DFT results

r²SCAN+rVV10 run on Re3SnSbAs5 in Fmm2, no. 42 finished: static dielectric constant = 31.9
r²SCAN+rVV10 run on Li2Ca3Ge2Te6 in R-3m, no. 166 finished: static dielectric constant = 72.8
r²SCAN+rVV10 run on PbSnS2 in P21/m finished: static dielectric constant = 32.3
r²SCAN+rVV10 run on Pb3Bi2Se6 in R-3m finished: static dielectric constant = 85.4